Computed values

compound & system & method & remark & Bader charge of Co (ground state) [e] & Bader charge of Co (with the core hole, counting its charge) [e] & local spin moment of Co (ground state) [μB] & local spin moment of Co (with the core hole) [μB] \\
\hline
uncovered (0001) face of cobalt & surface Co atom (bonded to H and 9 Co, and to Si of the adsorbate; 0.1 Å above the adsorbate-free surface's top heavy atom; one of 3 alike) beside the adsorbed product of the step SiH2* → SiH* + H* (earlier: SiH4 dissociates at its bond to H, then the fragment gives H to the face), adsorbate coverage of 1.19 per nm² & r²SCAN on r²SCAN+rVV10 geometries & the product may have lower forms & -0.12 & -0.18 & 1.45 & 0.16 \\